First-principles data

With r2SCAN+SOC, we obtain for the (10-10) surface of Cu1 Rh4 Sc3 in #166 (thickness t = 6.4 Å) a work function of 3.9 eV.

Calculations on a Ge-on-Sn substitution (Ge_Sn) in inverse Heusler Mn2RuSn in #216 (sublattice concentration 1/8) with PBEsol+DMFT yield a largest lasting moment of a d shell in the paramagnet of 3.703 μB and a largest instantaneous moment of a d shell of 3.835 μB.